First-principles data

At the PBEsol on r2SCAN geometries level, substitutional Cu on the W site in amorphous W50Si20N30 (mean over sites) (remark: not checked against measurements; a learned potential made the glass; the glass settled further at some sites; some hops differ from the host atom's; sites were chosen for an easy hop of the host's atom) shows an E_bind to an adjacent W vacancy (> 0 for attraction) of 0.35 eV and an excess activation energy of vacancy-mediated hopping over W's own (hop barrier difference less vacancy binding) of -1.50 eV.

At the PBEsol on r2SCAN geometries level, substitutional Rh on the W site in amorphous W64B20N16 (mean over sites) (remark: not checked against measurements; a learned potential made the glass; sites were chosen for an easy hop of the host's atom) shows an E_bind to an adjacent W vacancy (> 0 for attraction) of 0.06 eV, an energy barrier for hopping into an adjacent W vacancy of 0.59 eV and an excess activation energy of vacancy-mediated hopping over W's own (hop barrier difference less vacancy binding) of -0.21 eV.

According to r2SCAN, substitutional Al on the W site in amorphous Ru46W28N26 (mean over sites) (remark: not checked against measurements; a learned potential made the glass; only 1 site gave a value; sites were chosen for an easy hop of the host's atom) has an E_bind to an adjacent W vacancy (> 0 for attraction) of 0.27 eV.

According to r2SCAN, substitutional Cu on the W site in amorphous W2N (mean over sites) (remark: not checked against measurements; a learned potential made the glass; sites were chosen for an easy hop of the host's atom) has an E_bind to an adjacent W vacancy (> 0 for attraction) of -0.15 eV.

At the r2SCAN level, substitutional Ru on the W site in amorphous W50Si20N30 (mean over sites) (remark: not checked against measurements; a learned potential made the glass; sites were chosen for an easy hop of the host's atom) shows an E_bind to an adjacent W vacancy (> 0 for attraction) of 0.22 eV, an energy barrier for hopping into an adjacent W vacancy of 1.31 eV and an excess activation energy of vacancy-mediated hopping over W's own (hop barrier difference less vacancy binding) of -0.36 eV.

According to r2SCAN, substitutional Mg on the W site in amorphous W2N (mean over sites) (remark: not checked against measurements; a learned potential made the glass; only 2 sites gave a value; sites were chosen for an easy hop of the host's atom) has an E_bind to an adjacent W vacancy (> 0 for attraction) of 0.13 eV, an energy barrier for hopping into an adjacent W vacancy of 0.66 eV and an excess activation energy of vacancy-mediated hopping over W's own (hop barrier difference less vacancy binding) of -1.73 eV.

According to PBEsol on r2SCAN geometries, Li on W's site in amorphous W2N (mean over sites) (remark: not checked against measurements; a learned potential made the glass; some hops differ from the host atom's; sites were chosen for an easy hop of the host's atom) has an E_bind to an adjacent W vacancy (> 0 for attraction) of 0.03 eV and an excess activation energy of vacancy-mediated hopping over W's own (hop barrier difference less vacancy binding) of -1.51 eV.

At the PBEsol on r2SCAN geometries level, substitutional Al on the W site in amorphous WN (mean over sites) (remark: not checked against measurements; a learned potential made the glass; only 1 site gave a value; sites were chosen for an easy hop of the host's atom) shows an E_bind to an adjacent W vacancy (> 0 for attraction) of -0.72 eV and an excess activation energy of vacancy-mediated hopping over W's own (hop barrier difference less vacancy binding) of -0.92 eV.

At the r2SCAN level, substitutional Ti on the W site in amorphous W4N (mean over sites) (remark: not checked against measurements; a learned potential made the glass; sites were chosen for an easy hop of the host's atom) shows an E_bind to an adjacent W vacancy (> 0 for attraction) of 0.18 eV.

According to r2SCAN, Ta on W's site in amorphous WN (mean over sites) (remark: not checked against measurements; a learned potential made the glass; some hops differ from the host atom's; sites were chosen for an easy hop of the host's atom) has an E_bind to an adjacent W vacancy (> 0 for attraction) of 0.00 eV and an excess activation energy of vacancy-mediated hopping over W's own (hop barrier difference less vacancy binding) of -0.16 eV.

According to r2SCAN, substitutional Zn on the W site in amorphous W2N (mean over sites) (remark: not checked against measurements; a learned potential made the glass; sites were chosen for an easy hop of the host's atom) has an E_bind to an adjacent W vacancy (> 0 for attraction) of 0.04 eV.

According to RPBE on r2SCAN geometries, Cu on W's site in amorphous Ru46W28N26 (mean over sites) (remark: not checked against measurements; a learned potential made the glass; only 2 sites gave a value; sites were chosen for an easy hop of the host's atom) has an E_bind to an adjacent W vacancy (> 0 for attraction) of -0.18 eV.

According to RPBE on r2SCAN geometries, substitutional Ti on the W site in amorphous WN (mean over sites) (remark: not checked against measurements; a learned potential made the glass; some hops don't start from their lowest state; sites were chosen for an easy hop of the host's atom) has an E_bind to an adjacent W vacancy (> 0 for attraction) of -0.18 eV, an energy barrier for hopping into an adjacent W vacancy of 0.53 eV and an excess activation energy of vacancy-mediated hopping over W's own (hop barrier difference less vacancy binding) of -0.46 eV.

At the PBEsol on r2SCAN geometries level, substitutional Si on the W site in amorphous WSi2 (mean over sites) (remark: not checked against measurements; a learned potential made the glass; some hops differ from the host atom's; the glass settled further at some sites; sites were chosen for an easy hop of the host's atom) shows an E_bind to an adjacent W vacancy (> 0 for attraction) of 0.63 eV and an excess activation energy of vacancy-mediated hopping over W's own (hop barrier difference less vacancy binding) of -1.65 eV.

At the PBEsol on r2SCAN geometries level, substitutional Si on the W site in amorphous W2C (mean over sites) (remark: not checked against measurements; a learned potential made the glass; only 2 sites gave a value; sites were chosen for an easy hop of the host's atom) shows an E_bind to an adjacent W vacancy (> 0 for attraction) of -0.85 eV, an energy barrier for hopping into an adjacent W vacancy of 0.58 eV and an excess activation energy of vacancy-mediated hopping over W's own (hop barrier difference less vacancy binding) of 0.79 eV.

According to PBEsol on r2SCAN geometries, substitutional La on the W site in amorphous W2N (mean over sites) (remark: not checked against measurements; a learned potential made the glass; only 1 site gave a value; sites were chosen for an easy hop of the host's atom) has an E_bind to an adjacent W vacancy (> 0 for attraction) of 1.41 eV.